DFT results

Ni2Te (P4/nmm, no. 129) by DFT-PBE → heat of formation -0.06 eV per atom